Calculated properties

- V_O defect in the interface region of a-La$_2$O$_3$ on a-SiO$_2$, 5.9 Å into the amorphous SiO2 from interface 1, total charge 0, reaction: Si-Si + HF → Si-F + H-Si: RPBE + transition-state theory with a kT/h prefactor (remark: one path at one site in one model; an end point may not be fully relaxed; not checked against measurements) log10 of the zero-point-corrected forward rate per second (at 125 °C) 2.6, log10 of the zero-point-corrected forward rate per second (at 400 °C) 7.1, log10 of the zero-point-corrected reverse rate per second (at 125 °C) -17.8, log10 of the zero-point-corrected reverse rate per second (at 400 °C) -5.0
- V_O near the SiO$_2$/Ge(001) interface, 0.5 Å into the amorphous SiO2 from interface 1, total charge 0, reaction: Si-Ge + H2O → Si-OH + H-Ge: HSE06 + transition-state theory with a kT/h prefactor (remark: one path at one site in one model; may include a change elsewhere in the stack; more than one step, with one saddle converged; not checked against measurements) log10 of the zero-point-corrected forward rate per second (at 125 °C) -0.1, log10 of the zero-point-corrected forward rate per second (at 400 °C) 5.5, log10 of the zero-point-corrected reverse rate per second (at 125 °C) -4.9, log10 of the zero-point-corrected reverse rate per second (at 400 °C) 2.6
- normal As-As bond close to the interface between Al$_2$O$_3$ and the As-terminated In$_{0.5}$Ga$_{0.5}$As(001) surface, 1.2 Å into the In0.5Ga0.5As from interface 1, the upper As-terminated (001) face of In0.5Ga0.5As against Al2O3, total charge 0, reaction: among the atoms of As-As + HCl, a step that breaks As-As and As-H and forms As-As and As-H: HSE06 + transition-state theory with a kT/h prefactor (remark: one path at one site in one model; a more direct path may be much lower; not checked against measurements) log10 of the zero-point-corrected forward rate per second (at 125 °C) -7.1, log10 of the zero-point-corrected forward rate per second (at 400 °C) 1.3, log10 of the zero-point-corrected reverse rate per second (at 125 °C) -16.8, log10 of the zero-point-corrected reverse rate per second (at 400 °C) -4.4
- singly coordinated O with a dangling bond, bonded to one Si, near the SiO$_2$/Si(001) interface, interface model 3, 5.3 Å into the amorphous SiO2 from interface 1, total charge 0, reaction: O-H + H′2 → O-H′ + HH′: RPBE + transition-state theory with a kT/h prefactor (remark: one path at one site in one model; the same calculation in HSE06 missed its lab check) log10 of the zero-point-corrected forward rate per second (at 125 °C) -19.3, log10 of the zero-point-corrected forward rate per second (at 400 °C) -5.9
- a Si dangling bond (backed by three C) near the interface of SiO2 on 4H-SiC(11-20), 0.8 Å into the 4H-SiC from interface 1, total charge 0, reaction: Si-H + H′2 → Si-H′ + HH′: RPBE + transition-state theory with a kT/h prefactor (remark: one path at one site in one model; an end point may not be fully relaxed; the same calculation in HSE06 missed its lab check) log10 of the zero-point-corrected forward rate per second (at 125 °C) -20.2, log10 of the zero-point-corrected forward rate per second (at 400 °C) -6.4
- regular Si-O bond near the interface of SiO$_2$ on Si$_{0.75}$Ge$_{0.25}$(001) strained to Si, 0.8 Å into the amorphous SiO2 from interface 1, total charge 0, reaction: among the atoms of Si-O + HCl, a step that breaks Cl-H and forms Si-Cl and O-H: HISS + transition-state theory with a kT/h prefactor (remark: one path at one site in one model; a more direct path may be much lower; not checked against measurements) log10 of the zero-point-corrected forward rate per second (at 125 °C) -6.0, log10 of the zero-point-corrected forward rate per second (at 400 °C) 2.0
- Ge dangling bond with two Ge and one Si back-bond near the SiO$_2$/Si$_{0.25}$Ge$_{0.75}$(001) interface, the Si$_{0.25}$Ge$_{0.75}$ relaxed, 0.5 Å into the Si0.25Ge0.75 from interface 2, total charge 0, reaction: Ge-H → bare Ge + H on a nearby anion: HSE06 + transition-state theory with a kT/h prefactor (remark: one path at one site in one model; this method missed its lab check) log10 of the zero-point-corrected forward rate per second (at 125 °C) -20.1, log10 of the zero-point-corrected forward rate per second (at 400 °C) -6.4, log10 of the zero-point-corrected reverse rate per second (at 125 °C) 3.4, log10 of the zero-point-corrected reverse rate per second (at 400 °C) 7.5
- Ga dangling bond back-bonded to three N atoms near the interface of SiO$_2$ on the polar faces of GaN, 0.7 Å into the GaN from interface 1, the Ga face, (0001), of GaN against SiO2, total charge 0, reaction: Ga• + NH3 → Ga-NH2 + H: r²SCAN+rVV10 + transition-state theory with a kT/h prefactor (remark: one path at one site in one model; the released atom ends up bonded, not free; only one step of a longer route, starting from an intermediate; not checked against measurements) log10 of the zero-point-corrected forward rate per second (at 125 °C) -2.4, log10 of the zero-point-corrected forward rate per second (at 400 °C) 4.1, log10 of the zero-point-corrected reverse rate per second (at 125 °C) 9.6, log10 of the zero-point-corrected reverse rate per second (at 400 °C) 11.2